Crystal & Space group & System & Functional & Remark & E_vac − EF [eV] \\
\hline
NiSnBi & - & (11-20) film, about 8 Å thick (on the ordered crystal's own axes), with In for the outermost Sn & HSE & - & 4.44 \\
Mn2Fe3Pd & C2/m & (010) surface, 5.3 Å film & GGA-PBEsol & doubtful & 4.57 \\
CTa2 & - & film with its surfaces parallel to the (11-20) planes, ca. 8 Å thick, outermost tantalum exchanged for scandium & GGA-PBEsol & - & 2.91 \\
SrRuSn3 & I4mm & (1 0 0) surface plane, 9.6 Å thick & r²SCAN & - & 3.88 \\